Simulation summary

TiPd3Al in Cmcm was studied in DFT (r2SCAN), where its cell volume per atom equals 14.8 Å3/atom.
Within hybrid DFT (HSE06), MnRh2IrS8 in P2/m is found to have a computed band-gap energy of 0.00 eV.
Within DFT (r2SCAN), Sr4Th3PuN8 in R-3m is found to have a thorium 6d occupation number per atom of 1.8, a band center ε_6d − E_VBM of occupied Th states of -2.43 eV, a thorium 5f occupation number per atom of 0.6, a band center ε_5f − E_VBM of occupied Th states of -1.66 eV, a plutonium 6d occupation number per atom of 1.7 and a band center ε_6d − E_VBM of occupied Pu states of -2.41 eV.
Ca5MnP4 in Cm was studied in DFT (r2SCAN), where its highest spin moment in any atom-centred sphere equals 4.02 μ_B.
chalcopyrite copper aluminum selenide was studied in DFT (r2SCAN), where its m_e* in the ab plane equals 0.17 mₑ and its effective electron mass in the c direction equals 0.16 mₑ.
Cd4Te3S in Pmm2 was studied in hybrid DFT (HSE06), where its computed band-gap energy equals 1.35 eV.
Cu(OH)Cl in P2_1/c was studied in r²SCAN+U+rVV10, where its O–H nearest-neighbor distance equals 0.98 Å, its Cu–O nearest-neighbor distance equals 1.97 Å and its H–Cl nearest-neighbor distance equals 2.24 Å.
La4Al2O9 in P2_1/c was studied in DFT (r2SCAN), where its electron band mass equals 0.64 mₑ.
Within DFT (r2SCAN), In2Ga3Sn in C2/c is found to have a minimum Ga–Ga interatomic distance of 2.76 Å, an In–Ga nearest-neighbor distance of 2.87 Å and a Ga–Sn nearest-neighbor distance of 2.97 Å.
Within r²SCAN+rVV10, C9H8ClCoN3O3 in Cc is found to have an average partial charge on cobalt by Bader partitioning of 1.40 e, an average partial charge on carbon by Bader partitioning of 0.41 e, an average partial charge on oxygen by Bader partitioning of -1.25 e, an average partial charge on nitrogen by Bader partitioning of -0.96 e, an average partial charge on hydrogen by Bader partitioning of 0.28 e and an average partial charge on chlorine by Bader partitioning of -0.73 e.
Within hybrid DFT (HSE06), La4PtS7 in C2/m is found to have a computed E_g^dir of 0.70 eV, a computed E_g (with SOC) of 0.35 eV and a computed smallest same-k valence-to-conduction gap with SOC of 0.79 eV.
Cs2SrNb2O7 in C2/m was studied in hybrid DFT (HSE06), where its computed band-gap energy equals 3.11 eV.
CsMo6Te7 in R-3 was studied in r²SCAN+rVV10, where its minimum Mo–Mo interatomic distance equals 2.62 Å, its Mo–Te nearest-neighbor distance equals 2.72 Å and its Cs–Te nearest-neighbor distance equals 3.78 Å.
Nb5Ga2Sb in I4/mcm was studied in DFT (r2SCAN), where its imaginary part of the dielectric constant due to interband transitions at 0.5 eV equals 73, its imaginary part of the dielectric constant due to interband transitions at 0.75 eV equals 50, its imaginary part of the dielectric constant due to interband transitions at 1 eV equals 37, its imaginary part of the dielectric constant due to interband transitions at 1.25 eV equals 31, its imaginary part of the dielectric constant due to interband transitions at 1.5 eV equals 24 and its imaginary part of the dielectric constant due to interband transitions at 2 eV equals 20.
Within DFT (r2SCAN), Mn3Co4As in I4/mmm is found to have a Co–As nearest-neighbor distance of 2.46 Å and a Mn–Co nearest-neighbor distance of 2.46 Å.
Within DFT (r2SCAN), V3AuC in Pm-3m is found to have a cell volume per atom of 12.9 Å3/atom.
Within r²SCAN+rVV10 shifted to the HSE06 gap, K5LiO2S in P4/mmm is found to have a n(0) of 1.68, a high-frequency dielectric constant of 2.82, a real refractive index (589 nm) of 1.75, a birefringence Δn at long wavelengths of 0.011, a birefringence at 589 nm of 0.016 and a direct absorption onset at α = 1 μm⁻¹ of 2.81 eV.
Within r²SCAN+rVV10, WMo3Se2S6 in P-6m2 is found to have an average Bader volume per W atom of 13.7 Å3, an average Bader volume per Mo atom of 12.5 Å3, an average Bader volume per Se atom of 22.7 Å3 and an average Bader volume per S atom of 21.2 Å3.
Within r²SCAN+rVV10, C9H14Cl6N2O4 in P21 is found to have an effective electron mass in the c direction of 1.2 mₑ and an electron effective mass perpendicular to the bc plane of 20 mₑ.
BaMg4Ge2 in P4_2/mnm was studied in DFT (r2SCAN), where its barium 5p occupation number per atom equals 6.0, its occupied Ba 5p band center relative to the Fermi level equals -13.68 eV, its germanium 4s occupation number per atom equals 1.8, its occupied Ge 4s band center relative to the Fermi level equals -8.31 eV, its germanium 4p occupation number per atom equals 4.3 and its occupied Ge 4p band center relative to the Fermi level equals -2.17 eV.
Co3Ta2S8 in Pbam was studied in DFT (r2SCAN), where its DOS at E_F equals 0.21 per eV per atom.
Ca2Au4In3 in Cmce was studied in DFT (r2SCAN), where its CIE 1976 lightness equals 88, its CIELAB red-green coordinate a* equals 0.00, its b* equals 4 and its CIELAB chroma equals 4.
Zr2ZnAl in I4/mmm was studied in DFT (r2SCAN), where its maximum ρλ over the transport axes equals 26.4 ×10⁻¹⁶ Ω m².
Within DFT (r2SCAN), Ti2Ni2Pd2InAl in P-4m2 is found to have an absorption cross section per unit volume of a small sphere in water from 400 to 700 nm of 13 μm²/μm³ and an absorption cross section per unit volume of a small sphere in water from 700 to 1350 nm of 6.9 μm²/μm³.